First-principles data

## BeAg2GeSe4 (I-4), Br substituting for Se, 1 in 16
DFT (PBEsol) results
computed gap between the highest occupied and lowest unoccupied levels: 0.000 eV

## Hf2Zn (I4/mmm, no. 139), (100) surface, 9.6 Å film
hybrid DFT (HSE06) results
computed energy band gap: 0.00 eV